DFT results

| Formula | Space group | System | Method | Remark | Substitution energy [eV] |
|---|---|---|---|---|---|
| Mg3PtPd2Zn3 | P-62m | Sn substituting for Zn, 1 in 9 | BEEF-vdW | doubtful: it includes the strain energy of another functional's geometry | 0.10 |
| SnHgAg2Te4 | I-42m | In on the Hg site, 1 in 4 | HSE06 | doubtful: it includes the strain energy of another functional's geometry | -0.03 |
| ZnKAs | P-6m2 | Si on the As site, 1 in 12 | PET-OMat-S (machine-learned potential) | - | 1.69 |
| Ag2Pt3 | P1 | Pb on the Ag site (site 3 of 4), 1 in 12 | MACE-MPA-0 (machine-learned potential) | - | -0.13 |
| Sn5SrTe6 | C2/m | Al on the Sn site (site 3 of 3), 1 in 15 | r2SCAN+rVV10 | doubtful | 0.54 |
| Rh7Ir2 | P-31m | Pt on the Ir site, 1 in 6 | HSE06 | doubtful: it includes the strain energy of another functional's geometry | 0.10 |
| pentatungsten trisilicide | C2/c | Hf on the W site (15-fold site), 1 in 20 | r2SCAN+SOC | doubtful: it includes the strain energy of another functional's geometry | -1.34 |
| Ir3Ru | P63/mmc | Mn on the Ru site, 1 in 6 | PBEsol | - | -0.61 |